Computed values

KNaTe (space group Pnma) by r2SCAN+rVV10 => energy of formation -1.21 eV per atom
Ti₅In₄Al (space group P4/mmm), (111) slab by PBEsol => surface energy 1.55 J/m²
rhombohedral perovskite PrNiO₃, (112̄0) slab by r2SCAN => work function 5.86 eV
Na₄Fe₃AlO₈ (space group P1) by r2SCAN => net moment 0.00 μB per atom
layered LiMoO2 (space group R-3m) by derived from the RPA on the volume (on r2SCAN's orbitals) => density by the RPA 6.25 g/cm³
CdZnTe₂ (space group I4̄2d) by r2SCAN+rVV10 => bulk modulus 47 GPa
Li₅NbO₅ (space group C2/m) by r2SCAN => energy of formation -2.45 eV per atom
Li₂Ta₄O₁₁ (space group R3̄c) by G₀W₀@r2SCAN => calculated excess of the least direct gap over the band gap by G0W0, before the exciton 0.14 eV
K₂CeTe₃O₁₂ (space group R3̄m) by AFQMC on the volume (against r2SCAN) => correction by AFQMC to the volume -2.2 %
Hf₂Mn₃Ge (space group P6₃/mmc), (101̄0) slab by r2SCAN => work function 4.36 eV
Zn₄SeS₃ (space group R3m) by derived from G₀W₀@HSE06 => widening of HSE06's gap by G0W0 0.65 eV
MgTiVO₄ (space group Imma), start: HSE06 by G₀W₀@HSE06 => band gap by G0W0 from HSE06 2.28 eV, least direct gap within one spin by G0W0 from HSE06 2.39 eV, splitting of the conduction edge between the spins by G0W0 from HSE06 0.04 eV, splitting of the valence edge between the spins by G0W0 from HSE06 4.43 eV
CaAcZn₂ (space group Fm3̄m) by r2SCAN => shear modulus 24 GPa, Young's modulus 60 GPa
InAl2As3 (space group Cc) by HSE06 => calculated band gap 2.04 eV
Mg₂MnF₆ (space group P3̄1m), start: HSE06 by DFT (HSE06) => band gap of the HSE06 run from which G0W0 starts 6.14 eV
AgSn2Te3 (space group Immm) by r2SCAN => shear modulus 21 GPa, Young's modulus 55 GPa
Ba2(O2)F2 (space group C2/m) by r2SCAN => volume 18.0 Å³ per atom
wurtzite magnesium selenide by diffusion Monte Carlo on cohesion (with LDA's fixed nodes) => cohesive energy by diffusion Monte Carlo 3.60 eV per atom [expt.: MgSe (phase not stated): cohesive energy 662 kJ/mol (heats of formation)]
CsCl-type titanium aluminide by r2SCAN => density 3.90 g/cm³, energy above competing phases 139 meV/atom, cohesive energy 4.44 eV/atom, states at Fermi level 1.01 per eV per atom [expt.: TiAl (L1_0, P4/mmm): cohesive energy 4.51 eV per atom; TiAl (γ, P4/mmm): density 3.83 g/cm³]
GdV₂O₄ (space group I4₁/amd) by HSE06 => calculated band gap 1.56 eV
Mo3Co3C (space group Fd-3m) by PBEsol+DMFT at 600 K with a fixed double counting, paramagnetic => paramagnet's gap by DMFT 0.0 eV, mass enhancement by DMFT 1.47, electronic heat capacity coefficient γ by DMFT, per formula unit 41.3 mJ/(mol K²), largest instantaneous local moment along one axis by DMFT 1.77 μB, paramagnet's largest lasting local moment along one axis by DMFT 0.47 μB
Sr₂CdTeO₆ (space group C2/m) by G₀W₀@r2SCAN (with r2SCAN's spin-orbit coupling added) => calculated least direct gap by G0W0 with spin-orbit coupling 4.08 eV, calculated excess of the least direct gap over the band gap by G0W0 with spin-orbit coupling 0.02 eV
B1 hafnium nitride by r2SCAN => density 13.80 g/cm³, energy above competing phases 39 meV/atom, cohesive energy 7.45 eV/atom, states at Fermi level 0.30 per eV per atom [expt.: density 14 g/cm³ (theoretical density), cohesive energy 7.99 eV per atom (NaCl type)]
Bi2NiO6 (space group P42/mnm) by r2SCAN+U => largest atomic moment 1.69 μB, magnetisation 0.00 T, lead of parallel spins over the best other order -12 meV per magnetic atom
NiNb3S6 (space group P6322), (0001) surface by r2SCAN+rVV10 => surface energy 0.75 J/m²
Fe3Al2Sn4 (space group Cmcm) by PBEsol+DMFT at 600 K with a fixed double counting => magnetic ions' share of the states at the poorer edge of the gap by DMFT, taken as 0 if there is no gap or a wide band sets it 0.00 %
Y₃CuGeSe₇ (space group P6₃), (101̄1) slab by r2SCAN => surface energy 0.60 J/m²
LiTa3O8 (space group Pma2), no spin by r2SCANh => energy of formation -3.02 eV per atom
Ti₄SnSb (space group P6̄m2), double counting: fixed, bands: r2scan, kelvin: 600 by r2SCAN+DMFT at 600 K with a fixed double counting, paramagnetic => paramagnet's gap by DMFT 0.0 eV, mass enhancement by DMFT 1.32, lasting local moment by DMFT 0.28 μB, instantaneous local moment by DMFT 1.661 μB
LiBaP₃O₉·3H₂O (space group P1̄) by r2SCAN0 => net moment 0.00 μB per atom
Ba4Bi2O9 (space group P-1) by r2SCAN => bulk modulus 72 GPa
ScIn3 (space group I4/mmm) by r2SCAN => calculated band gap 0.00 eV